Simulation summary

Calculations on neutral Vac_Re in tetragonal Na2Re2AsP [P4mm] (under +3% of biaxial strain in the (001) plane, 24-atom cell, from the pure elements) with PET-MAD-S 1.6 (machine-learned potential) yield an energy of formation of -0.33 eV.

Calculations on FeCoNi [Imm2] with EAM (force field) yield a Voigt–Reuss–Hill shear modulus of 53.81 GPa and an E_Hill of 144.7 GPa. As measured, FeCoNi (Fm-3m) has a shear modulus of 60 GPa (polycrystal). As measured, FeCoNi (fcc, Fm-3m) has a Young's modulus of 162.3 GPa (tensile test).

With r2SCAN, we obtain for the (001) face of cubic NaO3Br [P213] (6.7 Å film) a computed band-gap energy of 5.00 eV. As measured, bulk NaO3Br (P213) has an optical gap of 4.85 eV (single crystal, fundamental absorption, indirect transitions, optical absorption).

With r2SCAN+SOC, we obtain for neutral Vac_N in trigonal HfMoN2 [P3m1] (36-atom cell) a density of electronic states g(E) within roughly 0.4 eV on either side of the Fermi level of 0.420 states/eV per atom.

Calculations on a neutral Mg interstitial in MgZn2S2Se [P3m1] (under +1.5% of biaxial strain in the (0001) plane (on the ordered crystal's own axes), 24-atom cell) with GLLB-SC yield a computed energy separation between the highest filled and lowest empty states of 0.761 eV.

With PBE, we obtain for Zn6SSe5 [Cm] a computed band-gap energy of 1.24 eV.

Calculations on Nb substituting for Ta in TiWTaC3 [I4mm] (1 in 5) with PBE+rVV10L yield a density of electronic states g(E) within roughly 0.4 eV on either side of the Fermi level of 0.333 states/eV per atom.

With PBE+D3, we obtain for the (11-20) surface of LiCuCl2 [P3m1] (7.8 Å film) an electron affinity (EA) of 2.91 eV.

With HSE06@PBE, we obtain for the (110) face of zinc-blende aluminum antimonide (17.6 Å film) a computed band-gap energy of 1.25 eV. As measured, bulk AlSb (F-43m) has a band gap of 1.6 eV (300 K).

Calculations on the (001) face of rock-salt titanium carbide [Fm-3m] (8.6 Å film) with PBEsol yield an average nearest-neighbour interatomic distance of 2.105 Å, a slab thickness between the outermost nuclei of 6.521 Å and a minimum nearest-neighbour distance of 2.069 Å.

With SevenNet-0 (machine-learned potential), we obtain for the (100) face of tetragonal bismuth oxysulfide [I4/mmm] (5.7 Å film) a surface energy σ of 0.67 J m⁻².

With revPBE, we obtain for tetragonal Co2Ni2AlIn3 [I4mm] a density of electronic states g(E) within roughly 0.4 eV on either side of the Fermi level of 0.561 states/eV per atom, a spin polarisation of the electronic states near the Fermi level of -7.48 % and a largest local spin magnetic moment μ_spin of 0.697 Bohr magnetons.

With r2SCAN, we obtain for trigonal Pd2AgSn2 [P3m1] a density of electronic states g(E) within roughly 0.2 eV on either side of the Fermi level of 0.292 states/eV per atom.

Calculations on a neutral Pd vacancy in a sheet of PtPdS4 (36-atom cell, from the pure elements) with PBEsol yield an energy of formation of 2.83 eV.

Calculations on the (11-20) face of rhombohedral CdZnNBr [R3m] (3.5 Å film) with revPBE+D3(BJ) yield an electron affinity (EA) of 3.72 eV.

With LDA, we obtain for tetragonal WTiO4 [I-4m2] a length of lattice vector a of 3.881 Å, a c-axis length of 8.437 Å, a ρ of 7.728 g/cm^3, an average nearest-neighbour interatomic distance of 1.941 Å and a minimum nearest-neighbour distance of 1.941 Å.